| formula | symmetry | case | method | result | experiment |
|---|---|---|---|---|---|
| AuMg$_2$Pd$_3$ | P4/mmm | - | r²SCAN, from the Fermi surface | ⟨ω$_p$⟩ 5.35 eV | - |
| AuO$_2$Sr | C2/m | - | r2SCAN | volume 15.8 Å^3/atom | - |
| O$_{11}$SrTi$_5$ | P2$_1$/c | - | r²SCANh | electronic part of the relative permittivity (ε$_{el}$) 5.01; frequency of the softest optical mode at the Brillouin-zone center 69 cm⁻¹; maximum zone-center phonon frequency with LO-TO splitting 903 cm⁻¹ | - |
| Mg$_2$Te$_3$Zn | Cc | gap: own, wavelength: 589, thickness: 500 | r²SCAN with independent particles and HSE06's gap | polarization anisotropy of the absorption onset 0.02 eV; α(589 nm) 0.00 per μm; theoretical maximum solar cell efficiency for a film 500 nm thick 5.8 %; high-frequency dielectric constant ε$_∞$ in the independent-particle approximation 5.79; V-number 9.65 | - |
| FeBrCl | P63mc | - | r²SCAN+rVV10 | volume 23.1 Å^3/atom | - |
| AlSiTe$_3$ | P-31m | - | HSE06+D3 | net magnetic moment μ 0.00 μ_B/atom | - |
| Hf$_3$N$_2$Zr | Pm | - | r2SCAN | volume 15.5 Å^3/atom | - |
| HO$_5$PV | P-1 | - | r²SCAN+U | volume 10.6 Å^3/atom | - |
| YAgCr2O8 | I-4 | - | r2SCAN | ΔE$_f$ -2.10 eV atom⁻¹ | - |
| Ga$_4$O$_7$Sr | C2/c | - | HSE06 | calculated electronic band gap 4.41 eV | - |
| CuSb$_2$Y(102) slab | P4/nmm | - | r2SCAN | electron work function 4.14 eV | - |
| In$_3$Nd$_2$Zn$_2$ | Cmcm | - | r2SCAN | G 45 GPa; tensile modulus 109 GPa | - |
| AgCuGa$_2$S$_2$Te$_2$ | C2 | temperature: 300 | Boltzmann equation in the hybrid HSE06 | HSE06-BTE ⟨κ$_l$⟩ at room temperature 1.31 W/(m·K); min. principal κ$_L$ (300 K, BTE, HSE06) 1.17 W/(m·K); κ$_L$,max/κ$_L$,min at room temperature (HSE06, BTE) 1.28; average phonon broadening relative to mode frequency at room temperature from the BTE with the HSE06 hybrid functional 5.36 %; off-diagonal fraction κ$_{OD}$/κ$_L$ at room temperature from phonon Boltzmann transport at the HSE06 level 9.62 % | - |
| LiO$_4$ScV | Imma | - | r2SCAN | theoretical density 3.61 g/cm³; energy relative to competing phases 78 meV atom⁻¹; cohesive energy (E$_{coh}$) 6.06 eV atom⁻¹ | - |
| Lu$_2$O$_2$S | P-3m1 | - | r2SCAN | theoretical density 8.87 g/cm³; energy relative to competing phases -96 meV atom⁻¹; cohesive energy (E$_{coh}$) 6.87 eV atom⁻¹ | density 8.9 g/cm³ |
| Hg$_2$Te$_5$Tl$_5$ | C2/m | gap: HSE06, wavelength: 193, period: 100, width: 30, height: 150 | Meep, on r²SCAN | WGP extinction ratio at 193 nm 8.9 dB; wire-grid transmission for the passed polarisation at 193 nm 23 % | - |
| AuSb3 | R-3m | - | the Boltzmann equation for a metal (on r²SCAN's electron-phonon coupling, with PBEsol's spin-orbit correction) | electron λ$_{mfp}$ (300 K, r2SCAN, any SOC correction applied) 4.8 nm; intrinsic (phonon-limited) resistivity ρ$_e$-ph at room temperature (r²SCAN plus SOC correction, if any) 20.72 micro-ohm cm; ρ(300 K) for 8 nm × 8 nm wire (r2SCAN, SOC-corrected where applicable) 32.1 micro-ohm cm; electron Drude lifetime τ$_D$ at room temperature from r2SCAN, with spin–orbit correction if any 3.3 fs; ratio of worst-direction to best-direction resistivity in r2SCAN, after any SOC correction 1.17; ρ$_{ph}$(300 K) along the best-conducting direction (r2SCAN, SOC-corrected where applicable) 18.76 micro-ohm cm | - |
| CN$_2$O$_2$Y$_2$ | P-3m1 | - | HSE06 | calculated lowest direct bandgap 5.20 eV | - |
| AgHfRbTe$_3$ | P2$_1$/m | - | AMSET without the carriers' screening of phonons (r²SCAN's bands fitted to HSE06's, with spin-orbit coupling) | relative contribution of polar optical phonons to hole scattering in the pure crystal at 600 K 97 %; p-type power factor anisotropy at 600 K (AMSET, best-axis peak over worst-axis value at the same doping) 132.8; doping-optimised p-type AMSET power factor along the most favourable axis at 600 K 11.6 μW/(cm K²); p-type conductivity at p = 10¹⁹ cm⁻³ and 600 K (AMSET) 27 S/cm; AMSET carrier mobility at a p-type doping level of 10¹⁹ cm⁻³ and T = 600 K 17 cm²/Vs | - |
| BaPdSn$_3$ | I4mm | spin-orbit: if heavy | the bands' velocities (r²SCAN, with PBEsol's spin-orbit correction) | Drude plasma energy at the r2SCAN level, with any correction for the spin-orbit interaction 4.42 eV | - |
| Ag$_2$HgSiTe$_4$ | I-4 | temperature: 600, bands: hse06, carriers: holes, doping: 19 | AMSET without the carriers' screening of phonons (r²SCAN's bands fitted to HSE06's, with spin-orbit coupling) | p-type Seebeck coefficient S (10¹⁹ cm⁻³, 600 K, AMSET) 379 μV K⁻¹; peak thermoelectric power factor (PF) for holes calculated with AMSET at 600 K 14.0 μW/(cm K²); doping-optimised p-type AMSET power factor along the most favourable axis at 600 K 14.3 μW/(cm K²); p-type power factor anisotropy at 600 K (AMSET, best-axis peak over worst-axis value at the same doping) 1.0; p-type zT_max at 600 K for an assumed κ$_{lat}$ 0.57 | - |
| RbNbS5 | P21/c | - | r²SCANh, of the electrons alone, at long wavelengths | optical anisotropy Δn 0.619; n 2.267 | - |
| Mo$_3$Ti$_5$ | C2/m | - | r²SCAN+rVV10 | calculated electronic band gap 0.00 eV | Ti0.625Mo0.375 (alloy, bcc, Im-3m): band gap 0 eV (a metal, no gap) |
| CoTa$_8$ | I4/mmm | - | r²SCAN+rVV10 | volume 17.1 Å^3/atom | - |